First-principles data

MgVN2 (R-3m), spins alternating (0001) planes; HSE06 hybrid DFT; net magnetization 0.0 Bohr magnetons per atom
MnMoAs$_2$ (Pmn2$_1$, #31), spiral magnetic structure, 90° turn angle; r2SCAN meta-GGA; net magnetization 0.0 Bohr magnetons per atom